DFT results

GGA-PBEsol gives the (001) surface of ScZr8 (I4/mmm) (6.6 Å film) a surface energy of 1.55 J/m².

HSE gives a (010)-oriented surface of K2Li2HfSe4 (C2/m) (4.0 Å slab) a surface energy of 0.25 J/m².

HISS predicts that a (110)-oriented surface of Ti3FeRh2 (P4/mmm) (8.2 Å slab) (remark: doubtful: it includes the strain energy of another functional's geometry) has a surface energy of 2.62 J/m².

r²SCAN gives a (100)-oriented surface of FrLiMgTe2 (I-4m2) (6.9 Å slab) a surface energy of 0.46 J/m².